Simulation summary

PET-OMat-S (machine-learned potential) predicts that Y<sub>2</sub>NiGe<sub>3</sub> (P6/mmm) (biaxially strained by +3% in the (11-20) plane) has a volume of 20.6 Å³ per atom.